Simulation summary

With r2SCAN, we obtain for BaCaMg2In2 (#164) a volume of 31.3 Å3/atom.

With r2SCAN, we obtain for CaAgGe (#44) a volume of 21.3 Å3/atom.

Calculations on CaScPu2O8 (#59) with r2SCAN yield a volume of 13.9 Å3/atom.

Calculations on K2LaBiO4 (#10) with r2SCAN yield a volume of 17.9 Å3/atom.